{"formula": "hydroxylated α-Al₂O₃(0001) surface bearing 15.3 bridging OH per nm²", "case": "reaction O-H* + GeF4 → O-GeF3* + HF (first ligand exchange), 1.37 nm² cell", "xc": "HSE06-D3(BJ)//r2SCAN+rVV10", "remark": "not checked against measurements", "initial-state adsorption energy ΔE_ads (negative if energetically favourable) [eV]": -1.39, "ΔE_rxn (separated reactants → separated products) [eV]": -0.52, "reaction energy from separated reactants to separated products at the most favorable site found [eV]": -0.99, "reaction energy ΔEr before product desorption, referenced to the separated reactants [eV]": -1.09, "ΔE for desorption of the volatile product [eV]": 0.57}
{"formula": "1T-HfS2", "sg": "P-3m1", "case": "Be on Hf's site, with the pure elements as reservoirs", "xc": "HSE06", "remark": "a hybrid suits this metal reservoir poorly; not checked against measurements", "formation energy with the Fermi level at midgap [eV]": 5.12, "preferred defect charge q with the electron chemical potential at mid-gap [e]": -2, "energy of formation for net charge 0 with the electron chemical potential at the VBM [eV]": 5.28, "energy of formation for net charge -2 with the electron chemical potential at the VBM [eV]": 6.98}
{"formula": "wurtzite ZnO with Ca on 8.33% of the cation sites", "case": "(0001) film at -1% biaxial strain, one quasi-random Zn44Ca4O48 cell, uniform polarization reversal through the layered hexagonal structure", "xc": "r2SCAN+rVV10", "remark": "this method missed its lab check; real films switch at far lower fields", "ideal coercive field from the steepest point of the switching energy profile, forward [MV/cm]": 31.8, "intrinsic Ec from the steepest slope of the path (backward) [MV/cm]": 31.7}
{"formula": "rearranged form of amorphous Si3N4 with F and NH", "case": "one impact of a neutral 5 eV O atom, incident along the normal, on a line that passes 1.77 Å from H 0.7 Å above the top and 1.30 Å from N at the top, slab at 0 K", "xc": "r2SCAN molecular dynamics", "remark": "the total energy wasn't well conserved; one trajectory, not a mean; a learned potential made the glass", "residual kinetic energy of the retained atoms when the run ends at 252 fs [eV]": 2.67, "ΔPE at the last time step (252 fs) [eV]": 0.88, "final energy loss to the surrounding solid through damping after 252 fs [eV]": 1.69}
{"formula": "decomposition of surface-bound SiH₂(CH₃)₂ to surface-bound SiH(CH₃)₂ and hydrogen adatom on Co(0001)", "xc": "harmonic transition-state theory on RPBE//rev-vdW-DF2", "remark": "it probably has a faster way to split; no saddle was found on the path; further bonds break past the saddle", "log10 kb (s⁻¹ per site, unit coverages) at 300 °C": 4.2, "log₁₀ of the surface reaction probability per collision from the gas phase at 300 °C": -3.9}
{"formula": "H-covered Ge(110) with one adatom bound to each topmost Ge", "case": "etch step (*Ge)(*GeH)2GeCl + HCl(g) → (*GeH)2GeCl2 + *GeH (HCl breaking the Ge-Ge back bond), 1.36 nm² cell", "xc": "r2SCAN+rVV10", "Δμz per cell (TS − initial surface, z pointing out of the surface) [e Å]": -0.04, "Hirshfeld charge of the reacting Cl in the TS [e]": 0.05, "Hirshfeld charge of the reacting H in the TS [e]": 0.06, "change in the slab's outward dipole per simulation cell from the unreacted surface to the products before desorption [e Å]": -0.23}
{"formula": "N diffusion along the Σ7 (321)[-111] symmetric tilt grain boundary in bcc Mo", "xc": "r²SCAN", "remark": "this method missed its lab check", "ΔE_seg (reference: most stable solute site in bulk Mo, negative = segregation favored) [eV]": -1.73}
{"formula": "the gas-phase dissociative electron attachment e⁻ + TaF4(NiPr2) → TaF3(NiPr2)⁻ (rearranged) + F", "xc": "r2SCAN-D4//ωB97X-D3(BJ)", "remark": "not checked against measurements", "thermochemical threshold at 0 K [eV]": 5.27}